Computed values

We ran r²SCAN on Sr$_{7}$Sn$_{3}$O$_{2}$ in Cmmm and found that its magnetization M is 0.00 μB per atom.